{"formula": "orthorhombic CO2", "sg": "#64", "xc": "r2SCAN meta-GGA", "remark": "doubtful: it includes the strain energy of another functional's geometry", "relative total energy (R-3c phase taken as zero) [meV/atom]": -1.71}
{"formula": "A-type Sc2O3", "xc": "DFT (PBEsol)", "relative total energy (R-3c phase taken as zero) [meV/atom]": 74.25}